DFT results

According to MACE-MPA-0+D3(BJ) (machine-learned potential), BaCaZnAs2 (Cmc21) has a θD from the mean sound velocity of 271.4 K.

According to PBEsol, Sc2InAlN4 (R-3m) has a θD from the mean sound velocity of 708.3 K.

According to SevenNet-0 (machine-learned potential), NiYSe (Amm2) has a θD from the mean sound velocity of 273.9 K.

At the PBEsol level, AgPN2 (I-42d) shows a θD from the mean sound velocity of 543.3 K.

At the PBEsol level, LiNa2BiBr6 (R3) shows a θD from the mean sound velocity of 133.0 K.

According to PBEsol, BaMg2Au (R3m) has a θD from the mean sound velocity of 170.5 K.

According to PBEsol, Ba2TiZrO6 (Amm2) has a θD from the mean sound velocity of 520.2 K.

According to PBEsol, Sc2AuAg (P4/mmm) has a θD from the mean sound velocity of 264.4 K.

At the PBEsol level, Sc2InSb (R-3m) shows a θD from the mean sound velocity of 238.1 K.

According to r2SCAN, PtPd2In (P4/mmm) has a θD from the mean sound velocity of 264.1 K.

At the PBEsol level, SnGe2C (R3m) shows a θD from the mean sound velocity of 378.7 K.

At the PBEsol level, Na2CdSnS3Se (Cm) shows a θD from the mean sound velocity of 157.7 K.

At the LDA level, SrAg2S2 (P-3m1) shows a θD from the mean sound velocity of 265.2 K.

At the HSE06 level, V2Pb (I4/mmm) shows a θD from the mean sound velocity of 311.4 K.

According to PBEsol, Al4C2SSe (I-4) has a θD from the mean sound velocity of 588.7 K.

At the PBEsol level, AgMg2BO4 (I-42m) shows a θD from the mean sound velocity of 523.2 K.